Calculated properties

| Formula | Case | Theory | Shortest Cl-Zr bond length between adsorbate and surface [angstrom] | Shortest B-N bond length between adsorbate and surface [angstrom] | Largest B-Cl bond length change, adsorbed minus free molecule [angstrom] |
|---|---|---|---|---|---|
| BCl3 on an initially clean (100) surface of ZrN | molecular adsorption, coverage 0.73 nm⁻² | r²SCAN+rVV10 | 2.62 | 1.45 | 0.277 |